Calculated properties

1. atomic oxygen adsorbed as a layer on Ru(10-15), in-plane cell area 1.35 nm²: RPBE//rev-vdW-DF2 average formation energy per adsorbate with respect to O2 gas, 14.8 adsorbates/nm² -1.71 eV, average formation energy per adsorbate with respect to O2 gas, 17.7 adsorbates/nm² -1.53 eV
2. the gas-phase dissociative ionization e⁻ + MoCl2(NH2) → MoCl(NH2) + Cl⁺ + 2 e⁻: B2GP-PLYP-D3(BJ)//ωB97X-D3(BJ) (remark: not checked against measurements) minimum energy thermochemically required for the reaction at 0 K 17.12 eV
3. InGaZnO4 (amorphous), Zn atom (bonded to 4 O; 2.80 Å from the defect) at an O vacancy holding two H (charge +2; as one H on metal and a hydroxyl; the missing O was bonded to 3 In and 1 Zn; nearest metals Zn at 1.7 Å, In at 2.2 Å, In at 2.3 Å, In at 2.5 Å and Zn at 3.0 Å): r²SCAN (remark: not checked against measurements; a learned potential made the glass; without the cell's charged background, about 0.2 eV higher per unit of positive charge; with the core hole its sign may differ) initial-state Zn 1s core-level shift (CLS) from the mean Zn binding energy in the defect-free film -0.23 eV, initial-state Zn 1s core-level binding energy shift relative to the same atom in the defect-free structure 0.06 eV
4. amorphous Si3N4 surface with 4.3 NH2 nm⁻² and 4.3 NH nm⁻², reaction [C4H10O3Si]H* + Hf(NMe2)4 → [C4H10O3Si]Hf(NMe2)3* + HNMe2 (Hf(NMe2)4 = tetrakis(dimethylamido)hafnium) at a full inhibitor layer of butyltrihydroxysilane (bound by Si(nBu)(OH)3 + NH2* → SiC4H11O3* + NH3; 3.4 per nm²), A = 1.16 nm², P = 10 Pa: transition-state theory on HSE06-D3(BJ)//r2SCAN+rVV10 (remark: not checked against measurements; its edge-sharing tetrahedra may be unusually reactive; one patch of a glass that a learned potential made; the slab has a lower form; with estimated vibrations) lg(r_net / s⁻¹) per site, competing pathways excluded, T = 150 °C -6.6, lg(r_net / s⁻¹) per site, competing pathways excluded, T = 250 °C -6.7, lg(r_net / s⁻¹) per site, competing pathways excluded, T = 350 °C -6.7
5. otherwise hydrogen-terminated Si(110) surface, band of the torsion of SiH bonded to Si (mixed with the bend of H bonded to two Si; one mode per cell) at the reacting site after the step SiH2CH3* → SiH* + CH4(g) (at two bonded surface atoms (Si-SiH2CH3 and Si-H)), in-plane cell area of 1.3 nm²: GGA-PBEsol (remark: not checked against measurements; the product may have lower forms; rough, from few k-points) infrared band strength per cell, summed over the two in-plane axes 16 km/mol
6. O interstitial in amorphous Ga-Zn-O (Ga:Zn = 1:2), site with a peroxo group for q = 0, binding Ga (1.90 Å) and Zn (2.08 Å) through one O, and two Zn (1.92, 1.98 Å) through the other: r²SCAN (remark: a learned potential made the glass; not checked against measurements, and a related check on crystals missed; a single hole may be bound too weakly; one site in one model; a lower form of another sort isn't counted) (-1/0) level's depth below the conduction band minimum 0.53 eV, (-2/-1) level's depth below the conduction band minimum 1.18 eV, (-1/0) level relative to the valence band maximum 0.80 eV, (-2/-1) level relative to the valence band maximum 0.16 eV
7. a 5-layer stack of WSe2 in AbA CaC AcA CaC AbA stacking, sites lettered from the bottom, anions in capitals: r2SCAN+rVV10 (remark: not checked against measurements) site-averaged electrostatic potential difference φ_2 − φ_1 (layers indexed bottom to top) 53.8 mV, interlayer electron transfer from layer 1 up to layer 2 -1.49 ×10¹² cm⁻², site-averaged electrostatic potential difference φ_3 − φ_2 (layers indexed bottom to top) 0.6 mV, interlayer electron transfer from layer 2 up to layer 3 0.01 ×10¹² cm⁻², site-averaged electrostatic potential difference φ_4 − φ_3 (layers indexed bottom to top) -0.6 mV, interlayer electron transfer from layer 3 up to layer 4 -0.01 ×10¹² cm⁻²
8. 4H-SiC, complex formed by an interstitial oxygen atom and boron on the silicon site, lowest-energy structure taken separately for each charge: HSE (remark: not checked against measurements) (-1/0) level relative to the valence band maximum 0.99 eV, ∂(ε(0/-1) − E_VBM)/∂P -15 meV/GPa, pressure coefficient of E_C − ε(0/-1) 18 meV/GPa
9. pristine C54 TiSi2(001), surface Ti atom (bonded to 8 Si, and to Cl of the adsorbate; level with the adsorbate-free surface's top heavy atom) beside intact adsorbed HCl, 0.64 nm⁻² coverage: PBEsol ΔSCF on r2SCAN+rVV10 geometries (remark: its lab check passed, but had no case like this; the thin slab distorts; the surface is metastable, as it has a lower form; at best metastable, as a reacted form is lower) Ti 2p3/2 binding energy shift relative to the substrate peak 0.49 eV
10. F⁻-mediated aqueous-phase reaction of H2O with the silicon cluster model Si(OH)3-SiH3 that breaks the Si–Si bond, 3 extra explicit H2O, [etchant] = 1 M, associative pathway: B3LYP-D4/C-PCM (remark: this method missed its lab check) Gibbs free energy increase at 25 °C between the two points that define the ωB97M-V barrier 88.3 kJ mol⁻¹
11. gas-phase reaction Hf(NMe2)3(NiPr2) → Hf(NMe2)3 + NiPr2: a collision-limit estimate on ωB97M(2)//PBE0-D3(BJ) (remark: not checked against measurements) common logarithm of an upper bound on the high-pressure-limit rate constant in s⁻¹ at 200 °C -23.9, common logarithm of an upper bound on the high-pressure-limit rate constant in s⁻¹ at 300 °C -16.2, common logarithm of an upper bound on the high-pressure-limit rate constant in s⁻¹ at 400 °C -10.7
12. wurtzite ZnO, complex formed by a vacancy on the zinc sublattice and aluminum on the zinc site, charge -1, atom: Al with 4 O at 1.73 to 1.80 Å, part of the defect: HSE06 ΔSCF on r2SCAN geometries (remark: such values missed their lab check, which had only other elements) Al 2p core-level binding energy shift relative to substitutional Al on the Zn site in charge state +1 -1.06 eV